First-principles data

We ran rev-vdW-DF2 on the reaction AlH(CH3)Cl* → Al(CH3)Cl* + H* on Al/Ni-terminated NiAl(110) and found that its dTS(Al-H), breaking bond is 2.51 angstrom, its magnitude of the TS imaginary frequency with the slab atoms held fixed is 294 1/cm, its q_ads(TS), net Bader charge is -0.01 e and its ΔZPE‡ (forward) is -0.05 eV.
When the dissociation of adsorbed AlH₃Cl into adsorbed AlH₂Cl and H on the Al/Ir-terminated IrAl(110) surface is calculated with rev-vdW-DF2 (remark: the barrier may be too low, as DFT didn't follow the whole path), the dTS(Al-H), breaking bond is 2.85 angstrom, the magnitude of the TS imaginary frequency with the slab atoms held fixed is 329 1/cm, the q_ads(TS), net Bader charge is 0.14 e and the ΔZPE‡ (forward) is -0.05 eV.
We ran rev-vdW-DF2 on surface decomposition of AlH₃F* to AlH₂F* + H* on the Al termination of RuAl(100) and found that its dTS(Al-H), breaking bond is 3.37 angstrom, its magnitude of the TS imaginary frequency with the slab atoms held fixed is 266 1/cm, its q_ads(TS), net Bader charge is -1.20 e and its ΔZPE‡ (forward) is -0.09 eV.
We ran rev-vdW-DF2 on the reaction AlH(N(CH3)3)* → Al(N(CH3)3)* + H* on Al-terminated Al3Ta(110) (remark: the saddle has no imaginary mode on a rigid slab) and found that its dTS(Al-H), breaking bond is 2.94 angstrom, its q_ads(TS), net Bader charge is -0.46 e and its ΔZPE‡ (forward) is -0.02 eV.
We ran rev-vdW-DF2 on the reaction AlH3* → AlH2* + H* on Al/Sc-terminated Al3Sc(111) and found that its dTS(Al-H), breaking bond is 2.13 angstrom, its magnitude of the TS imaginary frequency with the slab atoms held fixed is 62 1/cm, its q_ads(TS), net Bader charge is -1.04 e and its ΔZPE‡ (forward) is -0.03 eV.
When AlHBr₂_ad → AlBr₂_ad + H_ad on Al-terminated γ-TiAl (110) is calculated with rev-vdW-DF2, the dTS(Al-H), breaking bond is 2.29 angstrom, the magnitude of the TS imaginary frequency with the slab atoms held fixed is 124 1/cm, the q_ads(TS), net Bader charge is -1.59 e and the ΔZPE‡ (forward) is -0.06 eV.
When AlH₃Cl* → AlH₂Cl* + H* on Ru(0001) is calculated with rev-vdW-DF2, the dTS(Al-H), breaking bond is 2.49 angstrom, the magnitude of the TS imaginary frequency with the slab atoms held fixed is 438 1/cm, the q_ads(TS), net Bader charge is 0.35 e and the ΔZPE‡ (forward) is -0.06 eV.
We ran rev-vdW-DF2 on the reaction AlH(Me-amd)* → Al(Me-amd)* + H* on Al/Rh-terminated RhAl(110) (Me-amd: N,N'-dimethylacetamidinate) and found that its dTS(Al-H), breaking bond is 2.61 angstrom, its magnitude of the TS imaginary frequency with the slab atoms held fixed is 320 1/cm, its q_ads(TS), net Bader charge is 0.94 e and its ΔZPE‡ (forward) is -0.04 eV.
We ran rev-vdW-DF2 on the reaction AlHBr* → AlBr* + H* on Al-terminated Al3Ti(110) and found that its dTS(Al-H), breaking bond is 2.47 angstrom, its magnitude of the TS imaginary frequency with the slab atoms held fixed is 362 1/cm, its q_ads(TS), net Bader charge is -0.97 e and its ΔZPE‡ (forward) is -0.06 eV.
We ran rev-vdW-DF2 on AlHCl₂* → AlCl₂* + H* on W(110) and found that its dTS(Al-H), breaking bond is 2.23 angstrom, its magnitude of the TS imaginary frequency with the slab atoms held fixed is 545 1/cm, its q_ads(TS), net Bader charge is -0.37 e and its ΔZPE‡ (forward) is -0.06 eV.
When the reaction AlH(CH3)2* → Al(CH3)2* + H* on Al-terminated θ-CuAl2(001) is calculated with rev-vdW-DF2, the dTS(Al-H), breaking bond is 2.59 angstrom, the magnitude of the TS imaginary frequency with the slab atoms held fixed is 84 1/cm, the q_ads(TS), net Bader charge is -0.61 e and the ΔZPE‡ (forward) is -0.06 eV.
When the reaction AlH(N(CH3)2)2* → Al(N(CH3)2)2* + H* on Al/Co-terminated CoAl(110) is calculated with rev-vdW-DF2, the dTS(Al-H), breaking bond is 2.44 angstrom, the magnitude of the TS imaginary frequency with the slab atoms held fixed is 500 1/cm, the q_ads(TS), net Bader charge is 0.00 e and the ΔZPE‡ (forward) is -0.08 eV.
When AlH₃Br* → AlH₂Br* + H* on Mo(110) is calculated with rev-vdW-DF2, the dTS(Al-H), breaking bond is 2.29 angstrom, the magnitude of the TS imaginary frequency with the slab atoms held fixed is 606 1/cm, the q_ads(TS), net Bader charge is -0.82 e and the ΔZPE‡ (forward) is -0.02 eV.
We ran rev-vdW-DF2 on AlHCl* → AlCl* + H* on Ni(111) (remark: the saddle is mainly another motion than the bond's breaking) and found that its dTS(Al-H), breaking bond is 1.61 angstrom, its magnitude of the TS imaginary frequency with the slab atoms held fixed is 103 1/cm, its q_ads(TS), net Bader charge is 0.62 e and its ΔZPE‡ (forward) is -0.02 eV.
When the reaction AlH* → Al* + H* on Cu(111) is calculated with rev-vdW-DF2, the dTS(Al-H), breaking bond is 1.94 angstrom, the magnitude of the TS imaginary frequency with the slab atoms held fixed is 265 1/cm, the q_ads(TS), net Bader charge is 0.52 e and the ΔZPE‡ (forward) is -0.05 eV.